Calculated properties

Ba1 Bi1 Cl6 K1 in P-31c was studied in HSE06, where its calculated smallest direct gap equals 4.87 eV.